First-principles data

Within DFT (r2SCAN), orthorhombic NaMg$_2$OsH$_5$ (space group Cmc2$_1$, No. 36) is found to have an energy of formation of -0.27 eV per atom.

Experimentally, K2CrCl4 (phase not stated) has a formation enthalpy of -1.881 eV/atom. Within DFT (r2SCAN), tetragonal K$_2$CrCl$_4$ (space group I4/mmm, No. 139) is found to have an energy of formation of -1.90 eV per atom.

corundum-type Ga$_2$O$_3$ was studied in an optimally tuned hybrid (PBE-based), where its tuned share of exact exchange at short range equals 25.3 % and its spread of the Wannier function that it's tuned on equals 1.07 Å².

LiAgCuO2 (space group C2/m) was studied in DFT (r2SCAN), where its largest atomic moment equals 0.63 μB, its magnetisation equals 0.00 T and its lead of parallel spins over the best other order equals -10 meV per magnetic atom.

Within r2SCAN+rVV10, CsRbSe (space group P4/mmm) is found to have a theoretical band gap of 2.08 eV.

cryolithionite (Na$_{1.5}$Li$_{1.5}$AlF$_6$) was studied in PBE0, where its net moment equals 0.00 μB per atom.

monoclinic GePN$_3$ (space group P2$_1$, No. 4) was studied in r2SCAN+rVV10, where its density equals 4.09 g/cm³ and its cohesive energy equals 4.73 eV/atom.

rhombohedral Eu$_3$BiO$_6$ (space group R3, No. 146) was studied in r2SCAN+rVV10, where its volume equals 15.6 Å³ per atom.

Within r2SCAN+U, rhombohedral NaMnBr$_3$ (space group R-3, No. 148) is found to have a density of 3.79 g/cm³ and an energy above competing phases of 20 meV/atom.

Within DFT (r2SCAN), hexagonal CeNiAs (space group P6$_3$/mmc, No. 194) is found to have an energy of formation of -1.14 eV per atom.

tetragonal Tl$_2$CdSiTe$_4$ (space group I-42m, No. 121) was studied in DFT (r2SCAN), where its net moment equals 0.00 μB per atom.

orthorhombic NaAgTe (space group Pnma, No. 62) was studied in hybrid DFT (HSE06), where its theoretical band gap equals 1.25 eV.

Tl3ThF7 (space group Cmcm) was studied in r2SCAN+rVV10, where its shear modulus equals 19 GPa and its Young's modulus equals 51 GPa.

Experiment gives HfSnS3 (Pnma) a density of 5.578 g/cm³ (orthorhombic, calculated from X-ray cell). Within r2SCAN+rVV10, HfSnS3 (space group Pnma) is found to have a density of 5.52 g/cm³, an energy above competing phases of -12 meV/atom and a cohesive energy of 5.18 eV/atom.

tetragonal CsPb (space group P4$_2$/nmc, No. 137) was studied in hybrid DFT (HSE06), where its theoretical band gap equals 1.05 eV.

Within DFT (r2SCAN), orthorhombic Dy$_2$GaGe$_2$ (space group Immm, No. 71) (remark: 4f levels left out) is found to have a theoretical band gap of 0.00 eV.